DFT results

wurtzite gallium mononitride, cadmium at the gallium position complexed with manganese at the gallium position, charge +1, spin 1, about Cs symmetry, nucleus: Ga with 4 N at 1.92 to 2.02 Å, 3.19 Å from the atom with the most spin, mean of 2 alike | DD-PBE0 on HSE06 geometries (remark: the isotropic part lacks core polarization) | isotropic ⁶⁹Ga hyperfine coupling a 26.1 MHz | axial ⁶⁹Ga hyperfine coupling b (A∥ = a + 2b) 2.06 MHz
β-Ga2O3 [C2/m], Zn on Ga's site next to Zr on Ga's site, charge +1, spin 1/2, on the Ga site with 4 O at a mean 1.84 Å and the Ga site with 6 O at a mean 2.00 Å, about C1 symmetry, nucleus: Ga with 4 O at 1.83 to 1.87 Å, 3.19 Å from the atom with the most spin | DD-PBE0 on HSE06 geometries (remark: the isotropic part lacks core polarization) | isotropic ⁶⁹Ga hyperfine coupling a -28.4 MHz | axial ⁶⁹Ga hyperfine coupling b (A∥ = a + 2b) 0.59 MHz
zinc-blende gallium monoarsenide, tellurium at the arsenic position complexed with a missing gallium atom, charge 0, spin 1, about C3v symmetry, nucleus: Ga with 4 As at 2.45 to 2.48 Å, 2.46 Å from the atom with the most spin, mean of 6 alike | HSE06 (remark: the ground state is unsure; probably depends on the cell's size; the isotropic part lacks core polarization) | isotropic ⁶⁹Ga hyperfine coupling a -13.0 MHz | axial ⁶⁹Ga hyperfine coupling b (A∥ = a + 2b) 4.08 MHz
zinc-blende gallium monophosphide, oxygen at the phosphorus position complexed with tellurium at the phosphorus position, charge +1, spin 1/2, about C1 symmetry, nucleus: Ga with 4 P at 2.36 Å, 3.87 Å from the atom with the most spin, the higher in isotropic coupling's size of 2 such | PBEsol on HSE06 geometries (remark: this charge is never the stable one; the isotropic part lacks core polarization) | isotropic ⁶⁹Ga hyperfine coupling a 103 MHz | axial ⁶⁹Ga hyperfine coupling b (A∥ = a + 2b) 4.27 MHz